DFT results

ThTi2N4 (space group Pm, no. 6) by r²SCAN -> ΔHf -1.57 eV atom⁻¹
BaThAs2 (space group P63/mmc, no. 194) by r2SCAN+rVV10 -> ΔHf -1.58 eV atom⁻¹
Be4OF6 (space group P6mm, no. 183) by r2SCAN+rVV10 -> ΔHf -3.40 eV atom⁻¹
PrYS3 (space group R32) by r²SCAN -> ΔHf -2.35 eV atom⁻¹
V2O3F (space group Amm2, no. 38) by r2SCAN+U -> ΔHf -2.66 eV atom⁻¹
RbTaN2 (space group R-3m, no. 166) by GGA-PBE -> ΔHf -0.68 eV atom⁻¹
AgAlS2 (silver aluminum disulfide) (space group Pmn21, no. 31) by HSE06 -> ΔHf -0.74 eV atom⁻¹
MnB2O4 (space group C2/c, no. 15) by r2SCAN+U+rVV10 -> ΔHf -2.50 eV atom⁻¹
KFe4S5 (space group C2/m) by r²SCAN -> ΔHf -0.77 eV atom⁻¹
MgS2O7 (space group C2) by HSE06 -> ΔHf -1.68 eV atom⁻¹
YCu2 (space group P6/mmm, no. 191) by r²SCAN -> ΔHf -0.24 eV atom⁻¹
TiNiH (space group Pmma, no. 51) by r²SCAN -> ΔHf -0.38 eV atom⁻¹
CaH(BH4) (space group P3m1) by r²SCAN -> ΔHf -0.42 eV atom⁻¹
RhSeCl (space group P3m1, no. 156) by vdW-DF3-opt2 -> ΔHf -0.64 eV atom⁻¹
Mn(BF4)F2 (space group P-1) by r2SCAN+U+rVV10 -> ΔHf -2.87 eV atom⁻¹
Zn3MnTe4 (space group P-43m, no. 215) by r2SCAN+rVV10 -> ΔHf -0.52 eV atom⁻¹